Calculated properties

PBEsol energies in the five-frequency model gives Ag in Rh at 770 °C a Q (impurity diffusion) of 3.89 eV.

PBEsol energies in the five-frequency model gives an isolated Tl atom in bulk Cu subjected to +0.5 GPa at 237 °C (remark: positive pressure is hydrostatic tension) a Q (impurity diffusion) of 1.75 eV.

PBEsol energies in the five-frequency model gives an isolated Tl atom in bulk Ag subjected to −1.3 GPa at 395 °C (remark: positive pressure is hydrostatic tension) a Q (impurity diffusion) of 1.75 eV.

PBEsol energies in the five-frequency model predicts that an isolated Al atom in bulk Cu subjected to +1.5 GPa at 620 °C (remark: positive pressure is hydrostatic tension) has a Q (impurity diffusion) of 1.98 eV.